First-principles data

r²SCAN with independent particles and HSE06's gap, at 589 nm predicts that La$_2$ZnPtO$_6$ in P2$_1$/c (gap: HSE06, wavelength: 589, thickness: 500) has a refractive index at 589 nm (for photon energies below the direct gap) of 2.37 and a birefringence Δn at 589 nm for a photon energy below the direct gap of 0.028.
r²SCAN+rVV10 with independent particles and HSE06's gap, at 589 nm gives RbBr$_3$ in I4/mcm (gap: HSE06, wavelength: 589, thickness: 500) a refractive index at 589 nm (for photon energies below the direct gap) of 2.60 and a birefringence Δn at 589 nm for a photon energy below the direct gap of 1.338.
r²SCAN with independent particles and G0W0's gap, at 589 nm predicts that KNH$_2$ in P2$_1$/m (gap: G0W0, wavelength: 589, thickness: 500) has a refractive index at 589 nm (for photon energies below the direct gap) of 1.54 and a birefringence Δn at 589 nm for a photon energy below the direct gap of 0.069.
r²SCAN+U with independent particles and HSE06's gap, at 589 nm predicts that ZrVF6 in Fm-3m (gap: HSE06, wavelength: 589, thickness: 500) has a refractive index at 589 nm (for photon energies below the direct gap) of 1.58 and a birefringence Δn at 589 nm for a photon energy below the direct gap of 0.004.
r²SCAN with independent particles and HSE06's gap, at 589 nm gives Na$_2$ZrWN$_4$ in I$\bar{4}$ (gap: HSE06, wavelength: 589, thickness: 500) a refractive index at 589 nm (for photon energies below the direct gap) of 2.42 and a birefringence Δn at 589 nm for a photon energy below the direct gap of 0.119.
r²SCAN+rVV10 with independent particles and HSE06's gap, at 589 nm predicts that Cs$_3$MgBr$_5$ in I4/mcm (gap: HSE06, wavelength: 589, thickness: 500) has a refractive index at 589 nm (for photon energies below the direct gap) of 1.72 and a birefringence Δn at 589 nm for a photon energy below the direct gap of 0.003.
r²SCAN with independent particles and HSE06's gap, at 589 nm gives ordered Cu$_3$Ta$_{0.5}$Nb$_{0.5}$S$_4$ in F$\bar{4}$3m (gap: HSE06, wavelength: 589, thickness: 500) a refractive index at 589 nm (for photon energies below the direct gap) of 2.70 and a birefringence Δn at 589 nm for a photon energy below the direct gap of 0.000.
r²SCAN+rVV10 with independent particles and HSE06's gap, at 589 nm gives PbICl in P4/nmm (gap: HSE06, wavelength: 589, thickness: 500) a refractive index at 589 nm (for photon energies below the direct gap) of 2.72 and a birefringence Δn at 589 nm for a photon energy below the direct gap of 0.125.
r²SCAN with independent particles and HSE06's gap, at 589 nm predicts that CsMgIrF$_6$ in Imma (gap: HSE06, wavelength: 589, thickness: 500) has a refractive index at 589 nm (for photon energies below the direct gap) of 1.59 and a birefringence Δn at 589 nm for a photon energy below the direct gap of 0.081.
r²SCAN with independent particles and HSE06's gap, at 589 nm predicts that LuMoO$_4$(OH) in P2$_1$/c (gap: HSE06, wavelength: 589, thickness: 500) has a refractive index at 589 nm (for photon energies below the direct gap) of 2.09 and a birefringence Δn at 589 nm for a photon energy below the direct gap of 0.066.
r²SCAN+U with independent particles and r²SCAN+U's gap, at 589 nm gives KFeO2 in Pna21 (gap: own, wavelength: 589, thickness: 500) a refractive index at 589 nm (for photon energies below the direct gap) of 2.01 and a birefringence Δn at 589 nm for a photon energy below the direct gap of 0.020.
r²SCAN+U with independent particles and HSE06's gap, at 589 nm gives LiMnF$_4$ in P2$_1$/c (gap: HSE06, wavelength: 589, thickness: 500) a refractive index at 589 nm (for photon energies below the direct gap) of 1.59 and a birefringence Δn at 589 nm for a photon energy below the direct gap of 0.065.
r²SCAN+U with independent particles and HSE06's gap, at 589 nm gives FeO in C2/c (gap: HSE06, wavelength: 589, thickness: 500) a refractive index at 589 nm (for photon energies below the direct gap) of 2.26 and a birefringence Δn at 589 nm for a photon energy below the direct gap of 0.071.
r²SCAN with independent particles and G0W0's gap, at 589 nm predicts that ZnNH in Cc (gap: G0W0, wavelength: 589, thickness: 500) has a refractive index at 589 nm (for photon energies below the direct gap) of 2.13 and a birefringence Δn at 589 nm for a photon energy below the direct gap of 0.218.
r²SCAN+rVV10 with independent particles and HSE06's gap, at 589 nm predicts that vacancy-ordered double perovskite Cs$_2$HfBr$_6$ in Fm$\bar{3}$m (gap: HSE06, wavelength: 589, thickness: 500) has a refractive index at 589 nm (for photon energies below the direct gap) of 1.93 and a birefringence Δn at 589 nm for a photon energy below the direct gap of 0.000.
r²SCAN+U with independent particles and HSE06's gap, at 589 nm predicts that Ti$_2$SiO$_5$ in I4$_1$/amd (gap: HSE06, wavelength: 589, thickness: 500) has a refractive index at 589 nm (for photon energies below the direct gap) of 2.05 and a birefringence Δn at 589 nm for a photon energy below the direct gap of 0.150.